Computed values

| Formula | Space group | Case | Theory | Remark | Result | observed |
|---|---|---|---|---|---|---|
| ScAu₄ | P2₁/m, no. 11 | spin-paired calculation | r²SCAN | - | density 15.50 g/cm³; cohesive energy 4.08 eV/atom; states at Fermi level 0.319 per eV per atom | - |
| Ti₄₇In₁₆Sb | Cm, no. 8 | - | r²SCAN | - | formation energy -0.19 eV per atom | - |
| Hf₃Zr₂Ni₂ | C2/c, no. 15 | - | r²SCAN | - | surface energy of the lowest termination of the easiest face 1.80 J/m² | - |
| Te4O9 | R-3 | (0001) surface | r2SCAN+rVV10 | - | surface energy 0.27 J/m² | - |
| BiMgVO₅ | P2₁/c, no. 14 | - | r2SCAN+U | - | volume 13.9 Å³ per atom | - |
| BaZn₂O₃ | Cmc2₁, no. 36 | (010) surface plane | G0W0 from r2SCAN, with the vacuum from r2SCAN | about 1.4 eV less on a face of like energy | ionisation energy by G0W0 at the most stable face 6.14 eV; electron affinity by G0W0 at the most stable face 2.21 eV | - |
| Ba₂₄ZrMo₇O₄₈ | P1, no. 1 | - | r²SCAN | the magnetic order is undecided | largest atomic moment 0.71 μB; magnetisation 0.02 T; lead of parallel spins over the best other order 0.0 meV per magnetic atom | - |
| Ga₂AlAsTe₃ | Cm, no. 8 | (221) surface plane | r²SCAN | - | surface energy 0.46 J/m² | - |
| K₂Cu₂ZrS₄ | C2/m, no. 12 | - | HSE | - | theoretical least direct gap 0.76 eV; theoretical band gap with spin-orbit coupling 0.76 eV | - |
| NbOsSi | Pnma | (111) surface | r²SCAN | - | work function 4.49 eV | - |
| AgCr₅S₈ | P2₁/m, no. 11 | - | r²SCAN | - | volume 18.2 Å³ per atom | - |
| Ni3O2(BO3) | Pbam | (111) surface | r²SCAN | - | work function 5.36 eV | - |
| Ba₂GeSe | C2/m, no. 12 | - | r²SCAN | - | formation energy -1.37 eV per atom | - |
| TiVGeC | P3̄m1, no. 164 | (101̄0) surface plane | the study of adsorption in BEEF-vdW (on RPBE's structures) | - | spread of the adsorption energy of H over BEEF-vdW's ensemble 0.14 eV; spread of the adsorption energy of OH over BEEF-vdW's ensemble 0.25 eV; spread of the adsorption energy of H less that of OH over BEEF-vdW's ensemble 0.15 eV | - |
| K₅P₃O₁₀ | C2/c, no. 15 | - | r2SCAN+rVV10 | - | net magnetic moment 0.00 μB per atom | - |
| H-lanthanum borate | - | (111̄) surface plane | r²SCAN | - | ionization potential 6.07 eV | - |
| chalcopyrite CdSiAs2 | I-42d | - | r²SCAN | - | electronic permittivity by r2SCAN 11.38 | electronic permittivity = 11.6 (in the basal plane) |
| CuTe₈S₇O₃₂ | P1, no. 1 | - | HSE | - | theoretical least direct gap 3.40 eV | - |
| LaNi₂In₂ | I4/mmm, no. 139 | - | r2SCAN+rVV10 | - | shear modulus 30 GPa; Young's modulus 82 GPa | - |
| Li2CeN2 | P-3m1 | - | r²SCAN | no self-trapped carrier was found | hole self-trapping energy 0.00 eV | - |
| Sr₂MgGa₃ | Cm, no. 8 | - | r²SCAN | - | formation energy -0.44 eV per atom | - |
| Sn₅Te₆ | R3̄m, no. 166 | - | r²SCAN | - | bulk modulus 29 GPa | - |
| HeW₅₄ | P4̄m2, no. 115 | spin-paired calculation | r²SCAN | - | volume 15.7 Å³ per atom | - |
| NiPt3Si4 | P21/m | - | LDA | - | density 11.29 g/cm³; energy above competing phases 5 meV/atom; states at Fermi level 0.27 per eV per atom | - |